formula  symmetry  case  theory  remark  result
PdAu2Cu2Zn2  C2/m, No. 12  (001) surface plane, slab thickness = 18.8 Å  HSE06  doubtful: it includes the strain energy of another functional's geometry  E_surf 1.24 J m⁻²
Sc5NO5  C2/m, No. 12  neutral Sc vacancy (site 3 of 3), 33-atom simulation cell  vdW-DF  -  electronic density of states near the Fermi level (within about 0.4 eV) 0.204 states/eV per atom
YTaN2O  Pmc21, No. 26  (010) surface plane, slab thickness = 10.9 Å  r2SCAN+rVV10  -  conduction band minimum below the vacuum level 2.85 eV
Nb2CN  P-6m2, No. 187  O atom occupying a N lattice site (site 2 of 2), substituted fraction x = 1/12  PBEsol  -  ΔE_sub -1.42 eV
Pd4GeSi3  Pm  Sn substituting for Si (site 3 of 3), 1 in 12  PBEsol  -  electronic density of states near the Fermi level (within about 0.4 eV) 0.275 states/eV per atom
GaAlSeS  P-3m1, No. 164  -  LDA  -  average electron effective mass 0.52 mₑ
Co4Ni  Immm, No. 71  (010) surface plane, slab thickness = 7.0 Å  PBEsol  -  electronic density of states near the Fermi level (within about 0.2 eV) 1.175 states/eV per atom; near-EF spin polarization -72.04 %; maximum atom-resolved spin moment 1.849 μ_B
MoRuAl  I4mm, No. 107  (110) surface plane, slab thickness = 4.2 Å  HSE06  doubtful: it includes the strain energy of another functional's geometry  E_surf 2.72 J m⁻²
B2 VRu  -  Fe atom occupying a vanadium lattice site, x_Fe = 25%  HSE06  -  electronic density of states near the Fermi level (within about 0.4 eV) 0.392 states/eV per atom; near-EF spin polarization 59.08 %; net magnetic moment of the simulation cell (spin only) 6.857 μ_B; maximum atom-resolved spin moment 3.746 μ_B
1T-ZrTe2  P-3m1  Pb substituting for Zr, 11.1% Pb  optB86b-vdW  -  electronic density of states near the Fermi level (within about 0.4 eV) 0.384 states/eV per atom
MnFeB2  Amm2  -  PET-OMat-S (machine-learned potential)  -  V/N 8.2 A^3/atom
Nb2V3Al  R-3m  -  RPA@r2SCAN  -  heat of formation -0.12 eV/atom